crystal	space group	system	method	remark	hole mass (harmonic mean over directions) [m_e]
triclinic C₆H₁₄N₂Te₁₀	P-1, triclinic	-	r²SCAN+D4	doubtful	1.195
monoclinic Be₂Si₂P₃As	Pm, monoclinic	P1 order with 50% unlike pairs	r²SCAN+rVV10	doubtful: the gap is so narrow that the bands may be inverted	0.318